Crystal	Symmetry	Theory	Atomic volume [Å3/atom]
Tl2CrNpSe4	P2/m, no. 10	r2SCAN+rVV10	27
K3NaCu2F9	P-3m1, no. 164	r2SCAN	13
Ca4CuIn	C2/c, no. 15	r2SCAN	31
KAsIF3	P-1	r2SCAN	23
K2PdPuO6	I4/mmm, no. 139	r2SCAN	15
SrPdGeSi2	I4mm	r2SCAN	19
Gd6MnSi2S14	P3, no. 143	r2SCAN	21
LiIn3F6	Fm-3m	r2SCAN	15